Computed values

With HSE06, we obtain for a sheet of Sn4Se3Te (on the lattice of Ge4Se3Te) (remark: doubtful: the cells may differ in a second way, such as a distortion that only some of them made, so their differences needn't come from the stated change) a calculated E$_{gap}$ of 0.56 eV.

Calculations on Al$_5$NbTi$_6$ (space group P2/m) (at 4 gigapascals) with LAK yield a calculated E$_{gap}$ of 0.00 eV.

With TPSS, we obtain for H$_2$SSr$_2$ (space group P-3m1) (+2.25% shear, axes [1-100] and [0001]) a calculated E$_{gap}$ of 2.22 eV.

Calculations on Hf$_8$PtRu$_3$ (space group P4/mmm) with PBEsol yield a calculated E$_{gap}$ of 0.00 eV.

With B3LYP, we obtain for LaNaO$_6$Ti$_2$ (space group P4/mmm) (at 2.5 gigapascals) a calculated E$_{gap}$ of 3.75 eV.

Calculations on Mg$_2$SSe$_3$Sn$_2$ (space group P3m1) with SCAN0 yield a calculated E$_{gap}$ of 2.17 eV.

Calculations on Au$_3$C$_6$KN$_6$Pd (space group P312) with LDA yield a calculated E$_{gap}$ of 0.00 eV.

Calculations on GaPW (space group C2) (biaxially strained by +1.5% in the (001) plane) with PBEsol (remark: doubtful: it relaxed to a cell whose proportions differ from the given one's by over 8%) yield a calculated E$_{gap}$ of 0.00 eV.

Calculations on Pb$_2$S$_3$Sn (space group Amm2) (-0.5% strain applied along the [001] axis) with LDA yield a calculated E$_{gap}$ of 0.57 eV.

Calculations on BaNO2Ta (space group #74) with r²SCAN yield a calculated E$_{gap}$ of 0.81 eV. In the lab, BaNO2Ta (cubic perovskite, Pm-3m) shows an optical gap of 1.86 eV (powder, 298 K, UV-vis diffuse reflectance).

Calculations on Mg5HgS4Se2 (space group P3m1) (-3% biaxial strain in the (11-20) plane) with B1WC yield a calculated E$_{gap}$ of 2.14 eV.

Calculations on Co$_7$Si (space group Fm-3m) with SCAN yield a calculated E$_{gap}$ of 0.00 eV.

With r²SCAN, we obtain for Co$_4$FeNi$_4$ (space group I4/mmm) a calculated E$_{gap}$ of 0.00 eV.

With AM05, we obtain for IrPtRh4Ni2Al8 (space group Imm2) (-4.5% uniaxial strain along [001]) a calculated E$_{gap}$ of 0.00 eV.

With HSE06, we obtain for AlN$_4$ScY$_2$ (space group Cmmm) a calculated E$_{gap}$ of 1.45 eV.

With TM, we obtain for 9R perovskite BaO$_3$Si (biaxially strained by +1.5% in the (0001) plane) a calculated E$_{gap}$ of 3.39 eV.

With PBEsol+DMFT, we obtain for ReTiSe4 (space group Cmmm) a calculated E$_{gap}$ of 0.00 eV.

With PBEsol, we obtain for Al$_2$CFe$_2$La$_2$ (space group C2/m) a calculated E$_{gap}$ of 0.00 eV.

With PBEsol, we obtain for CdMg$_3$O$_4$ (space group R-3m) (same cell size and shape as Mg$_3$ZnO$_4$) a calculated E$_{gap}$ of 2.68 eV.

Calculations on CrGaRu (space group P3m1) with r2SCAN+SOC yield a calculated E$_{gap}$ of 0.00 eV.

Calculations on GeSn (space group Amm2) (-1% strain applied along the [100] axis) with PBEsol yield a calculated E$_{gap}$ of 0.00 eV.

Calculations on SSc$_2$Te$_2$ (space group R-3m) with HSE06 yield a calculated E$_{gap}$ of 0.47 eV.

Calculations on Ni$_7$Rh (space group Fm-3m) (ε$_{biax}$ = -2.4% in the (001) plane, all other strains zero) with LDA yield a calculated E$_{gap}$ of 0.00 eV.

With PBEsol, we obtain for LaO$_3$Y (space group R-3) (biaxially strained by -1.5% in the (11-20) plane) a calculated E$_{gap}$ of 3.91 eV.